Crystal	Case	Functional	²⁷Al quadrupolar coupling constant [MHz]	net unpaired spin inside the atomic Voronoi polyhedron [electrons]
AlN	Co_{Al} defect, charge +1, spin 5/2, about C3v symmetry, nucleus: Al with 4 N at 1.88 to 1.92 Å, 3.1 Å from the atom with the most spin, mean of 3 alike	r2SCAN on HSE06 geometries	4.07	0.012
sapphire (Al2O3)	Ca_{Al}-Si_{Al}, charge +1, spin 1/2, about C1 symmetry, nucleus: Al with 6 O at 1.80 to 2.01 Å, 2.0 Å from the atom with the most spin	PBEsol on HSE06 geometries	-4.29	-0.005